First-principles data

compound, symmetry, case, method, remark, result
InSb, F-43m, "shifted antiphase boundary on (110), after sliding sideways from the ideal structure", LDA on r2SCAN geometries, not checked against measurements, fault energy per unit area 431 mJ/m²
single Ti adatom on the Cu(111) surface, -, -, PBEsol, the same calculation in r2SCAN+rVV10 missed its lab check on barriers, adatom migration barrier for hopping in the most favourable direction 0.017 eV
"BuPO3H2 adsorbed on Ru(0001), with a quarter layer of O in hcp hollows (2×2)", -, "molecular adsorption, coverage 0.57 nm⁻²", r2SCAN+rVV10, -, "E_def,surf 0.07 eV; adsorbate strain energy (distortion/interaction analysis) 0.28 eV; interaction energy of adsorbate and substrate frozen in their adsorbed geometries -2.62 eV; non-local van der Waals contribution to the adsorption energy -0.67 eV"
amorphous indium gallium zinc oxide with an atomic ratio of In:Ga:Zn = 1:3:6, -, "O atom (bonded to 1 Ga and 2 Zn; 3.00 Å from the defect) at interstitial H (charge +1; as a hydroxyl; nearest metals Ga at 2.4 Å, Zn at 2.4 Å, Ga at 2.6 Å, In at 2.9 Å and Ga at 3.1 Å)", r2SCAN, such values missed their lab check; a learned potential made the glass, electric quadrupole coupling constant C_Q of the O-17 nucleus 5.05 MHz; EFG asymmetry parameter η 0.60
substitution step from [WOF₃(OH)(H₂O)] + HF to [WOF₄(H₂O)] + H₂O in water, -, -, ωB97M-V/SMD//B3LYP-D4 with no outer waters, "not checked against measurements, and ωB97M-V/SMD's mean absolute error on binding constants is 8.1 log units", log K value for the reaction at 25 °C 1.9; standard Gibbs free energy of reaction at 25 °C -11.0 kJ mol⁻¹
amorphous indium gallium zinc oxide with an atomic ratio of In:Ga:Zn = 1:1:2, -, "O atom (neighbours Zn at 1.95 Å (which has 4 O), Zn at 2.00 Å (4 O), Zn at 2.04 Å (4 O), Zn at 2.07 Å (4 O)), undefected host, quenched structure no. 6", HSE06 ΔSCF on r2SCAN geometries, not checked against measurements; a learned potential made the glass, "O 1s chemical shift in binding energy, referenced to the average of all O sites in the defect-free film 0.21 eV"
amorphous InZnO_x (In/Zn = 1/2), -, "O atom (bonded to 3 In and 1 Zn; 3.88 Å from the defect) at interstitial H (charge -1; as H on metal; nearest metals Zn at 1.5 Å, In at 2.2 Å, Zn at 2.5 Å, In at 2.6 Å and Zn at 2.8 Å)", r2SCAN, such values missed their lab check; a learned potential made the glass; usually not the lowest form at this charge; includes a lasting rearrangement of the glass, electric quadrupole coupling constant C_Q of the O-17 nucleus 3.52 MHz; EFG asymmetry parameter η 0.26
silver at the Σ5 (310)[001] symmetric tilt grain boundary in bcc molybdenum, -, "Mo-site substitution, d = 2.1 Å from the GB plane, GB area per solute 0.78 nm²", r2SCAN, this method missed its lab check, impurity segregation energy with respect to the substitutional position in bulk Mo (negative = attractive) -0.50 eV
gas-phase dissociative electron attachment e⁻ + c-C4H2F4 → C4H2F3 (SMILES F[C]1C=CC1(F)F) + F⁻, -, "parent molecule: 3,3,4,4-tetrafluorocyclobutene", r2SCAN-D4//ωB97X-D3(BJ), not checked against measurements, thermochemical reaction threshold ΔE(0 K) 1.39 eV
InGaZnO₄ (amorphous), -, "Zn atom (bonded to 4 O; 3.82 Å from the defect) at interstitial H (charge -1; as a hydroxyl; nearest metals Zn at 2.6 Å, Zn at 2.7 Å, In at 2.7 Å, In at 2.9 Å and Zn at 3.4 Å)", LAK on r2SCAN geometries, "such values missed their lab check; a learned potential made the glass; it may ionize in a larger cell; metals trap two of the electrons, and in HSE06 such forms are almost never as stable as charge +1", zinc-67 quadrupolar coupling C_Q 19.3 MHz
short-circuited Ta(110)/ZrO₂(001)/Ta(110) capacitor with a polar Pca2_1 film, -, "8 cation planes thick, bcc Ta strained to fit the film, abrupt single-domain model, polarization counted from cubic fluorite, planes counted from the interface that the polarization points away from", r2SCAN+rVV10, not checked against measurements, mean QTAIM charge of the cations in cation plane 7 2.67 e; mean QTAIM charge of the cations in cation plane 8 2.23 e
Ce-alloyed polar Pca2₁ ZrO₂ with Ce on 6.25% of cation sites, -, "(111)-oriented film, ε = +3% (biaxial), one Zr₃₀Ce₂O₆₄ special quasirandom structure, monodomain, x1 along the long cell axis, x3 along P referenced to fluorite", LDA, not checked against measurements, C44 70 GPa; C55 44 GPa; C66 83 GPa
added Ag atom in a-Ta₄N, -, "largest-void insertion with ionic relaxation, mean of the per-site values", RPBE on r2SCAN geometries, the same calculation in r2SCAN missed its lab check; a learned potential made the glass; other atoms move most in some hops; single hops understate the barrier to diffusion, "single-hop diffusion barrier, easiest hop 1.99 eV; solution energy at the saddle point of the lowest-barrier hop, relative to bulk Ag 3.06 eV"
"o-Hf₀.₅Zr₀.₅O₂ (Pca2₁, polar) with 1.56% of O sites vacant and uncompensated", -, "mechanically free, single Hf₁₆Zr₁₆O₆₃ SQS, monodomain, long axis as 1, polarization as 3, sign of P taken from the fluorite reference", PBEsol, not checked against measurements, C44 86 GPa; C55 89 GPa; C66 128 GPa
"B-doped wurtzite AlN with B on 8.33% of cation sites, filling adjacent (0001) planes one after another", -, "Al₄₄B₄N₄₈ supercell, zero stress", LDA, not checked against measurements, unit-cell parameter a 3.055 Å; c-axis lattice parameter 4.875 Å
CF + C channel of gas-phase C₂F dissociation, -, parent molecule: fluoroethynyl radical, PBE0-D3(BJ)//ωB97X-D3(BJ), not checked against measurements, bond dissociation energy at 0 K 5.45 eV
amorphous Al₂O₃ film surface with an areal OH density of 7.2/nm², -, "reaction [C2H2N3]* + Mo(CO)6 → [C2H2N3]Mo(CO)5* + CO at a full inhibitor layer of 1,2,4-triazole (bound by triazole + OH* → C2H2N3* + H2O; 2.7 per nm²), less one molecule per cell,, in-plane cell area 1.11 nm², pressure of the gas 10 Pa", transition-state theory on rev-vdW-DF2//r2SCAN+rVV10, not checked against measurements; an unconfirmed saddle; one patch of a glass that a learned potential made; the slab has a lower form; with estimated vibrations, log10 of the forward rate constant from the adsorbed state (s⁻¹) at 250 °C 0.2
Me-amd ligand loss from AlH₂(Me-amd)* to give AlH₂* and Me-amd* on Al₃Sc(111) with Al/Sc termination, -, "Me-amd: N,N'-dimethylacetamidinate", harmonic transition-state theory on optB88-vdW//rev-vdW-DF2, the same calculation in rev-vdW-DF2 missed its lab check on barriers; DFT didn't follow the whole path, "log10(k_f/s⁻¹) at 200 °C 11.4; log10(k_f/s⁻¹) at 300 °C 12.1; log10(k_f/s⁻¹) at 400 °C 12.5; 300 °C reverse rate constant per site at unit coverages, log10(k/s⁻¹) 7.3; log₁₀ of the surface reaction probability per collision from the gas phase at 300 °C 0.0"
gas-phase dissociative electron attachment e⁻ + ZrF2(NMe2)2 → ZrF2(NMe2)⁻ + NMe2, -, -, B2GP-PLYP-D3(BJ)//ωB97X-D3(BJ), not checked against measurements, thermochemical reaction threshold ΔE(0 K) 3.24 eV
"hydroxylated rutile SnO2(110), with 4.7 terminal OH and 4.7 bridging OH per nm²", -, "band of the O-H stretch of hydrogen-bonded OH bonded to two Sn (6 modes per cell), simulation cell of 1.3 nm²", r2SCAN+rVV10, such values missed their lab check in r2SCAN+rVV10, ω_harm (lowest mode of the band) 2919 cm^-1; highest harmonic normal-mode frequency within the band 2954 cm^-1
wurtzite GaN, P63mc, "H on N's site, neutral, H relaxed off the site, like an interstitial beside a vacancy", HSE06, "from a small supercell, whose images affect the defect strongly", on-site spring constant k_min of hydrogen in the most compliant direction 2.1 eV/Å²; middle eigenvalue of the on-site force-constant matrix of H 2.4 eV/Å²; on-site IFC of H (stiffest axis) 11.2 eV/Å²
pristine W(110), -, "surface W atom (bonded to 10 W, and to Cl and Mo of the adsorbate; 0.1 Å above the adsorbate-free surface's top heavy atom; one of 2 alike) beside reacted MoCl5 (split into Cl2Mo (on W) and 3 × Cl (on W)), surface coverage 0.88 nm⁻²", PBEsol ΔSCF on r2SCAN+rVV10 geometries, "its lab check passed, but had no case like this; other products may be lower", W 4f7/2 core-level binding energy relative to E_F (calibrated against one experimental peak) 31.38 eV; W 4f7/2 BE shift from the substrate signal -0.01 eV
amorphous InZnO_x (In/Zn = 1/5), -, "In atom (neighbours O at 2.06, 2.11, 2.19 and 2.19 Å; nearest metal Zn at 2.68 Å; 2.32 Å from the defect) with the most spin in its sphere at an O vacancy (charge +1; the missing O was bonded to 2 In and 2 Zn; nearest metals Zn at 2.0 Å, In at 2.3 Å, Zn at 2.5 Å, In at 2.9 Å and Zn at 3.3 Å)", r2SCAN, a learned potential made the glass; it may ionize in a larger cell; this form is never the stable one in HSE06, s-like net spin within the atom's PAW radius 0.057 electrons; p-electron spin moment of the atom within its PAW sphere 0.027 electrons; d spin density integrated over the atom's PAW sphere 0.010 electrons
CoCl2(10-14), -, "reaction Co(HCOO)* + Cl* + HCOOH(g) → Co(HCOO)2* + HCl(g) at a top Co atom (originally bonded to 5 Cl), 1.49 nm² cell", HSE06-D3(BJ)//r2SCAN+rVV10, not checked against measurements, reaction energy of the ligand uptake step 0.44 eV
gas-phase reaction Hf(N(CH3)2)4 → HfH(N(CH3)2)3 + CH3NCH2, -, -, rev-vdW-DF2//PBE0-D3(BJ), the same calculation in ωB97M-V missed its lab check on main-group barriers; the saddle lies below the separated products, enthalpy of activation at 298 K for a single step 164.0 kJ mol⁻¹
reaction [Cu(H₂O)₄]⁺ + N₂H₄ ⇌ [Cu(N₂H₄)(H₂O)₂]⁺ + 2 H₂O in water, -, "ligand, in any protonation state: hydrazine", ωB97M-V/C-PCM//B3LYP-D4 with no outer waters, the same calculation in ωB97M-V/SMD missed its lab check, lg K for complex formation at 25 °C 5.0
acetone adsorbed on bare RuAl(110), -, "molecular adsorption, coverage 1.00 nm⁻²", r2SCAN+rVV10, -, d_min(O_ads-Ru_surf) 2.17 Å; d_min(C_ads-Ru_surf) 2.10 Å; d_min(O_ads-Al_surf) 2.04 Å; maximum adsorption-induced C–O bond length change 0.204 Å; maximum adsorption-induced C–H bond length change 0.016 Å
the asymmetric 27.8° grain boundary (2 -8 7)/(-10 4 1) (Σ13) in fcc Al, -, -, PBEsol, not checked against measurements; sensitive to the k-points, E_GB 0.52 J/m²
Ga₂O₃ (amorphous), -, "O atom (bonded to 3 Ga; 3.29 Å from the defect) (the lower in coupling of 2 such) at interstitial H (charge -1; as a hydroxyl; nearest metals Ga at 2.2 Å, Ga at 2.7 Å, Ga at 3.0 Å, Ga at 3.2 Å and Ga at 3.3 Å)", r2SCAN, "such values missed their lab check; a learned potential made the glass; metals trap two of the electrons, and in HSE06 such forms are almost never as stable as charge +1; includes a lasting rearrangement of the glass", electric quadrupole coupling constant C_Q of the O-17 nucleus 5.97 MHz; EFG asymmetry parameter η 0.30
reaction CH3NCH* → CH3N* + CH* on Si/Ti-terminated C54-TiSi2(131) (axes a < b < c), -, -, harmonic transition-state theory on r2SCAN+rVV10//rev-vdW-DF2, the same calculation in rev-vdW-DF2 missed its lab check on barriers; the surface itself rearranges, "log10(k_f/s⁻¹) at 200 °C 1.8; log10(k_f/s⁻¹) at 300 °C 3.9; log10(k_f/s⁻¹) at 400 °C 5.4; 300 °C reverse rate constant per site at unit coverages, log10(k/s⁻¹) -6.6"
gas-phase dissociation SnMe2(OMe)2⁻ → SnMe(OMe)2⁻ + CH3, -, -, ωB97M-V//ωB97X-D3(BJ), not checked against measurements, ΔE_diss(0 K) 0.62 eV
an isolated pair of neutral In and Sn atoms, -, "lowest electronic state found, spin-unrestricted", scalar-relativistic PBE0, unlike r2SCAN's, N_α − N_β at R = 0.5 Å 3